{"compound": "ScTiO", "space_group": "P4/nmm", "system": "gap: HSE06", "method": "Meep, on r2SCAN", "two-pitch best-focus delta of the mask [nm]": 8.1, "dense-line contrast of the mask [%]": 97.4}
{"compound": "NdRh6Sb4", "space_group": "P-6m2", "system": "gap: HSE06", "method": "Meep, on r2SCAN+rVV10", "two-pitch best-focus delta of the mask [nm]": 5.7, "dense-line contrast of the mask [%]": 96.2}
{"compound": "tetragonal YHf2Ru3", "space_group": "#123", "system": "gap: HSE06", "method": "Meep, on PBEsol", "two-pitch best-focus delta of the mask [nm]": 7.7, "dense-line contrast of the mask [%]": 92.7}
{"compound": "orthorhombic ZrPdSb", "space_group": "#62", "system": "gap: HSE06", "method": "Meep, on r2SCAN", "two-pitch best-focus delta of the mask [nm]": 6.4, "dense-line contrast of the mask [%]": 95.3}
{"compound": "orthorhombic Tm2CdPb3", "space_group": "#65", "system": "gap: HSE06", "method": "Meep, on r2SCAN", "two-pitch best-focus delta of the mask [nm]": 15.1, "dense-line contrast of the mask [%]": 92.3}
{"compound": "tr3-CaSi2", "system": "gap: HSE06", "method": "Meep, on r2SCAN", "two-pitch best-focus delta of the mask [nm]": 13.5, "dense-line contrast of the mask [%]": 92.2}
{"compound": "orthorhombic Mg3RhSn", "space_group": "#63", "system": "gap: HSE06", "method": "an index that was given by hand", "remark": "with an index that was given by hand", "two-pitch best-focus delta of the mask [nm]": 16.8, "thickness needed to block 193 nm light to OD 3 [nm]": 67, "dense-line contrast of the mask [%]": 94.0, "n_film(193 nm)": 0.75, "optical constant k of the film at 193 nm": 1.72}
{"compound": "hexagonal Mn5Ge3", "space_group": "#193", "system": "gap: HSE06", "method": "an index that was given by hand", "remark": "with an index that was given by hand", "two-pitch best-focus delta of the mask [nm]": 9.4, "thickness needed to block 193 nm light to OD 3 [nm]": 49, "dense-line contrast of the mask [%]": 93.5, "n_film(193 nm)": 1.46, "optical constant k of the film at 193 nm": 2.22}
{"compound": "orthorhombic Zr3Ga5", "space_group": "#63", "system": "gap: HSE06", "method": "an index that was given by hand", "remark": "with an index that was given by hand", "two-pitch best-focus delta of the mask [nm]": 14.7, "thickness needed to block 193 nm light to OD 3 [nm]": 60, "dense-line contrast of the mask [%]": 93.2, "n_film(193 nm)": 0.90, "optical constant k of the film at 193 nm": 1.90}
{"compound": "tetragonal FeCo3Al2", "space_group": "#123", "system": "gap: HSE06", "method": "an index that was given by hand", "remark": "with an index that was given by hand", "two-pitch best-focus delta of the mask [nm]": 12.4, "thickness needed to block 193 nm light to OD 3 [nm]": 57, "dense-line contrast of the mask [%]": 92.9, "n_film(193 nm)": 1.10, "optical constant k of the film at 193 nm": 1.98}
{"compound": "orthorhombic Nb6Mo5Pt", "space_group": "#71", "system": "gap: HSE06", "method": "Meep, on PBEsol", "two-pitch best-focus delta of the mask [nm]": 13.5, "dense-line contrast of the mask [%]": 91.1}
{"compound": "hexagonal Ir2SnSb", "space_group": "#187", "system": "gap: HSE06", "method": "an index that was given by hand", "remark": "with an index that was given by hand", "two-pitch best-focus delta of the mask [nm]": 10.6, "thickness needed to block 193 nm light to OD 3 [nm]": 44, "dense-line contrast of the mask [%]": 92.1, "n_film(193 nm)": 1.35, "optical constant k of the film at 193 nm": 2.50}
{"compound": "orthorhombic Fe2NiB", "space_group": "#62", "system": "gap: HSE06", "method": "Meep, on r2SCAN", "two-pitch best-focus delta of the mask [nm]": 8.2, "dense-line contrast of the mask [%]": 94.6}
{"compound": "monoclinic AlV3O9", "space_group": "#15", "system": "gap: HSE06", "method": "Meep, on r2SCAN+rVV10 with the gap of HSE06", "two-pitch best-focus delta of the mask [nm]": 6.7, "dense-line contrast of the mask [%]": 99.7}
{"compound": "SrZn2Sb2", "space_group": "P-3m1", "system": "gap: HSE06", "method": "Meep, on r2SCAN", "two-pitch best-focus delta of the mask [nm]": 15.7, "dense-line contrast of the mask [%]": 92.6}
{"compound": "rhombohedral Sc8ZrN6", "space_group": "#148", "system": "gap: HSE06", "method": "Meep, on r2SCAN", "two-pitch best-focus delta of the mask [nm]": 6.4, "dense-line contrast of the mask [%]": 99.1}
{"compound": "fcc Au", "system": "gap: HSE06", "method": "Meep, on r2SCAN", "two-pitch best-focus delta of the mask [nm]": 6.6, "dense-line contrast of the mask [%]": 99.5}
{"compound": "cubic Ba2GdRuO6", "space_group": "#225", "system": "gap: HSE06", "method": "an index that was given by hand", "remark": "with an index that was given by hand", "two-pitch best-focus delta of the mask [nm]": 6.8, "thickness needed to block 193 nm light to OD 3 [nm]": 159, "dense-line contrast of the mask [%]": 99.8, "n_film(193 nm)": 1.35, "optical constant k of the film at 193 nm": 0.68}
{"compound": "orthorhombic Y4AsTe3", "space_group": "#65", "system": "gap: HSE06", "method": "an index that was given by hand", "remark": "with an index that was given by hand", "two-pitch best-focus delta of the mask [nm]": 10.2, "thickness needed to block 193 nm light to OD 3 [nm]": 58, "dense-line contrast of the mask [%]": 93.8, "n_film(193 nm)": 1.30, "optical constant k of the film at 193 nm": 1.90}
{"compound": "Hf4ZrN6", "space_group": "C2/m", "system": "gap: HSE06", "method": "an index that was given by hand", "remark": "with an index that was given by hand", "two-pitch best-focus delta of the mask [nm]": 10.3, "thickness needed to block 193 nm light to OD 3 [nm]": 75, "dense-line contrast of the mask [%]": 99.8, "n_film(193 nm)": 4.20, "optical constant k of the film at 193 nm": 1.28}
{"compound": "monoclinic La2Ru2Si2C", "space_group": "#12", "system": "gap: HSE06", "method": "an index that was given by hand", "remark": "with an index that was given by hand", "two-pitch best-focus delta of the mask [nm]": 8.8, "thickness needed to block 193 nm light to OD 3 [nm]": 58, "dense-line contrast of the mask [%]": 94.5, "n_film(193 nm)": 1.45, "optical constant k of the film at 193 nm": 1.90}
{"compound": "Tm3MgIr4", "space_group": "R-3m", "system": "gap: HSE06", "method": "an index that was given by hand", "remark": "with an index that was given by hand", "two-pitch best-focus delta of the mask [nm]": 5.6, "thickness needed to block 193 nm light to OD 3 [nm]": 55, "dense-line contrast of the mask [%]": 96.2, "n_film(193 nm)": 1.94, "optical constant k of the film at 193 nm": 1.94}
{"compound": "La2UTc2", "space_group": "P4/mbm", "system": "gap: HSE06", "method": "an index that was given by hand", "remark": "with an index that was given by hand", "two-pitch best-focus delta of the mask [nm]": 13.0, "thickness needed to block 193 nm light to OD 3 [nm]": 88, "dense-line contrast of the mask [%]": 95.6, "n_film(193 nm)": 1.04, "optical constant k of the film at 193 nm": 1.27}
{"compound": "monoclinic Hf2NiAs", "space_group": "#11", "system": "gap: HSE06", "method": "Meep, on r2SCAN+rVV10", "two-pitch best-focus delta of the mask [nm]": 5.5, "dense-line contrast of the mask [%]": 95.9}